We ran PBEsol on rescaled r2SCAN geometries on the Ti_Al-H_i pair in cubic aluminum (space group Fm-3m, No. 225) (supercell of 108 sites, pair distance 1.79 Å, 4 shared host neighbours, H with 5 neighbouring Al) (remark: not checked against measurements) and found that its binding energy Eb (positive values indicate an attractive interaction) is 0.359 eV. When a Zn atom (bonded to 5 O; to 4 O without the defect; 3.02 Å from the defect) at interstitial H (charge +1; as a hydroxyl; nearest metals Zn at 2.4 Å, In at 2.6 Å, In at 2.7 Å, In at 2.7 Å and Zn at 3.0 Å) in indium zinc oxide (amorphous, 2 In per 1 Zn) is calculated with LAK on r2SCAN geometries (remark: such values missed their lab check; a learned potential made the glass; includes a lasting rearrangement of the glass), the ⁶⁷Zn quadrupole coupling constant (C_Q) is -30.6 MHz.